Simulation summary

Q: What does B3LYP-D4/C-PCM with no outer waters give for the aqueous species Au(SO$_4$)$_2$³⁻ (linear, singlet, ligand bound by 2 sulfuryl O; ligand, in any protonation state: sulfate)?
A: The Au–O(sulphuryl) bond length is 2.040 Å.